First-principles data

(110)-oriented Cl5 Cs4 Tl1 surface in I4, 22.7 Å film | DFT-PBEsol | surface formation energy 0.16 J/m2
(11-20)-oriented Ba1 La1 Pd2 Sb2 surface in P-3m1, 9.1 Å film | DFT-PBEsol | surface formation energy 0.88 J/m2
LaRh2B2N in I4/mmm, (100) surface, 9.7 Å film | PET-OMat-S (machine-learned potential) | surface formation energy 1.63 J/m2
(110)-oriented C1 Hf2 N3 Nb2 surface in P2/m, 10.7 Å film | DFT-PBEsol | surface formation energy 2.33 J/m2
MnFe3PtNi3 in P4mm, (110) surface, 9.2 Å film | DFT-HSE06 (remark: doubtful: it includes the strain energy of another functional's geometry) | surface formation energy 1.89 J/m2
(001)-oriented N1 Zr2 surface in I41/amd, 11.9 Å film | DFT-HSE06 (remark: doubtful: it includes the strain energy of another functional's geometry) | surface formation energy 1.88 J/m2
(101)-oriented TlSe-type KInS2 surface in I4/mcm, 12.6 Å film | DFT-PBEsol | surface formation energy 0.48 J/m2
(10-11)-oriented AlB2-type YB2 surface, 20.5 Å film | DFT-HSE06 (remark: doubtful: it includes the strain energy of another functional's geometry) | surface formation energy 1.86 J/m2
(001)-oriented Nb1 Pt8 surface in I4/mmm, 7.8 Å film | DFT-HSE06 (remark: doubtful: it includes the strain energy of another functional's geometry) | surface formation energy 2.33 J/m2
(100)-oriented Ge2 Ru2 Yb1 surface in I4/mmm, 8.4 Å film | DFT-r2SCAN | surface formation energy 1.91 J/m2
(001)-oriented O2 Rb1 Sb1 surface in C2/c, 9.3 Å film | r2SCAN+D3(BJ)-ATM | surface formation energy 0.40 J/m2
(001)-oriented Cu1 Ge1 Ta1 surface in Pnma, 7.4 Å film | PET-OMAD-S (machine-learned potential) | surface formation energy 2.02 J/m2
(110)-oriented Cu1 Ni1 Pd1 surface in I4mm, 7.5 Å film | EAM (force field) | surface formation energy 1.62 J/m2
YRu2 in P63/mmc, (10-10) surface, 9.0 Å film | DFT-r2SCAN | surface formation energy 1.99 J/m2
(11-20)-oriented I1 Na1 Ni1 O6 surface in P312, 7.4 Å film | SevenNet-l3i5 (machine-learned potential) | surface formation energy 0.80 J/m2
(100)-oriented Rh2 Y1 Zn2 surface in P4/mbm, 14.4 Å film | PET-MAD-S 1.6 (machine-learned potential) | surface formation energy 1.82 J/m2